transition-state theory on optB88-vdW//r2SCAN+rVV10 gives the reaction [C2H5S2]* + HfCl4 → Cl* + [C2H5S2]HfCl3 at a full inhibitor layer of 1,2-ethanedithiol (bound by ethanedithiol + OH* → C2H5S2* + H2O; 3.3 per nm²) on amorphous HfO$_{2}$ with 6.7 OH per 100 Å² of surface (1.19 nm² cell, gas at 10 Pa) (remark: not checked against measurements; one patch of a glass that a learned potential made; the separated products may be too high; with estimated vibrations) an E$_{A}$ (Arrhenius) for volatile product desorption at 250 °C of 1.26 eV and a log10[k$_{des}$(product) (s⁻¹)] at 250 °C of 8.0.
transition-state theory on r2SCAN+rVV10 gives the reaction O-H* + SiH(NMe2)3 → O-SiH(NMe2)2* + HNMe2 (SiH(NMe2)3 = tris(dimethylamino)silane) at a full inhibitor layer of (dimethylamino)trimethylsilane (bound by SiMe3(NMe2) + H* → SiC3H9* + C2H7N; 0.7 per nm²) on methylated amorphous SiO$_{2}$ with 2.8 × 10¹⁴ Si-CH$_{3}$/cm² and 1.4 × 10¹⁴ OH/cm² (SiOCH model) (1.45 nm² cell, gas at 10 Pa) (remark: not checked against measurements; one patch of a glass that a learned potential made; the slab may have a lower form; with estimated vibrations) a base-10 logarithm of the Arrhenius A factor for reaction from the adsorbed precursor state in s⁻¹ at 250 °C of 11.1 and a log10 of the rate constant from the adsorbed state in s⁻¹ at 250 °C of -8.5.